Calculated properties

| compound | symmetry | case | functional | remark | result |
|---|---|---|---|---|---|
| ZnGa₄P₄S(112̄6) | R3m | - | r2SCAN meta-GGA | may be polar | specific surface energy 1.1 J/m² |
| Ru₂B₃(101̄1) | P6₃/mmc | - | DFT-LDA | - | specific surface energy 3.3 J/m² |
| SrCu₂GeSe₄ | Ama2 | neutral V_{Se} | r2SCAN meta-GGA | - | change in net magnetic moment per vacancy 0.00 Bohr magnetons |
| Mg₁₆ZrSn₈Ge₇P₃₂(100) | I4̄ | - | r2SCAN meta-GGA | - | specific surface energy 1.2 J/m² |
| As₂S₃(001) | P1̄ | - | r²SCAN+rVV10 | - | EA (semi-local DFT) 3.64 eV; semilocal ionization energy 5.54 eV |
| MgZn2As2 | P-3m1 | - | r²SCAN+rVV10 | - | volume per atom 19 Å3/atom |
| Fe₃Ni₁₂Ge(114) | P4/mmm | - | RPBE | on (114), next to Fe and Ni | dissociative chemisorption energy of H₂O with fragments on neighbouring sites at the RPBE level -0.23 eV |
| Cs₂Zr(BO₃)₂(0001) | R3̄m | - | r2SCAN meta-GGA | - | valence band maximum below the vacuum level 3.1 eV |
| CuCd₂GaSe₄ | I4̄2m | Znᵢ | a hydrogen-like model (on r²SCAN+rVV10's band mass) | a hydrogen-like estimate | EC − ED 0.01 eV; depth ΔE of the deepest defect level from the closer of Ec and Ev 0.04 eV |
| BiCuS(001) | P1 | - | r2SCAN meta-GGA | - | specific surface energy 0.3 J/m² |
| Si2Te | Cmcm | - | r²SCAN+U+rVV10 | - | volume per atom 26 Å3/atom |
| Ca₂Ir₂Zn | Immm | - | DFT (PBEsol) | - | compression modulus 98 GPa |
| Ca₂PtIrO₆ | C2/m | - | r2SCAN meta-GGA | - | total magnetic moment per atom 0.0 μB per atom |
| ZnAlAsS | R3m | - | r²SCAN, quasi-harmonic to first order | - | mean linear thermal expansion coefficient at 300 K from r2SCAN 6.7 10⁻⁶/K; average linear thermal expansion coefficient from 300 to 1000 K calculated with r2SCAN 7.6 10⁻⁶/K; average Grüneisen parameter at 300 K (r2SCAN) 0.86; (∂P/∂T)_V at 300 K (r2SCAN) 1.48 MPa/K |
| MnPt11Ge24 | P2/m | - | r2SCAN meta-GGA | the magnetic order is undecided | highest magnetic moment on any atom 3.13 Bohr magnetons; saturation magnetisation μ_0M_s 0.00 T; magnitude of the spin polarization at the Fermi level 0.00 %; energy of the lowest non-ferromagnetic order relative to the ferromagnetic state -4 meV per magnetic atom |
| Ca₂Ga₂O₂Se₃ | P3̄m1 | - | r2SCAN meta-GGA | - | ΔHf -1.9 eV per atom |
| NbGaGe(010) | Cmcm | - | the study of adsorption in HSE06 (starting from r²SCAN's structures) | - | HSE06 adsorption energy of H -0.07 eV; HSE06 adsorption energy of N 0.30 eV; hydrogen adsorption energy minus nitrogen adsorption energy with the HSE06 hybrid functional -0.37 eV |
| Hf₄GaAlC₂ | P6̄m2 | - | DFT (PBEsol) | - | total magnetic moment per atom 0.0 μB per atom |
| Ga₂₄Si₅CO₄₈(101̄) | P2/m | - | r2SCAN meta-GGA | - | specific surface energy 1.1 J/m² |
| HoSc₂Fe₉(101̄1) | R3̄m | - | r2SCAN meta-GGA | - | work function 3.3 eV |
| GaHf₃N₂(101̄1) | P6₃/mmc | - | r2SCAN meta-GGA | - | specific surface energy 1.9 J/m² |
| Rb₂MgMoO₂(PO₄)₂ | P1 | - | r2SCAN meta-GGA | - | volume per atom 15 Å3/atom |
| Ni2TiIn | Fm-3m | (110) surface | RPBE | - | hydrogen adsorption energy calculated with the RPBE functional -0.68 eV; E_ads of OH (RPBE) -1.081 eV; RPBE adsorption energy difference ΔE_H − ΔE_OH 0.40 eV |
| Mg₂₈HgCd₂ZnO₃₂ | I4/mmm | - | r²SCANh | - | volume per atom 10 Å3/atom |
| Cu₁₆Zn₇TiSn₈Se₂₄S₈ | P1 | - | r2SCAN meta-GGA | - | rigidity modulus 27 GPa; Young's modulus 71 GPa |
| K2PtIn | R3m | - | r2SCAN meta-GGA | - | ΔHf -0.3 eV per atom |
| CdGa₄P₄S(510) | Cm | - | r²SCAN+rVV10 | - | semilocal ionization energy 5.65 eV; EA (semi-local DFT) 3.64 eV |
| RbAgS3 | C2/c | - | DD-r²SCANH with spin-orbit coupling | - | excess of the smallest direct bandgap over the fundamental bandgap at the DD-r2SCANH level 0.43 eV |
| cubic LaAlO₃(110) | - | - | the study of adsorption in HSE06 (starting from r²SCAN's structures) | - | E_ads of NH₃ (HSE06) -0.98 eV |
| Pr3Si2O7Cl3 | P21 | interstitial H | the study of a defect (r²SCAN+rVV10, against HSE06's band edges) | - | ΔEf of the defect at midgap under optimal growth conditions for its formation 1.12 eV |
| YTi₂N₂ | Immm | neutral V_{N}, N-rich | r2SCAN meta-GGA | - | defect formation enthalpy ΔHf 4.7 eV |
| LiCu₂PS₄ | Pmn2₁ | - | HSE06 hybrid DFT | - | computed band gap Eg 2.8 eV |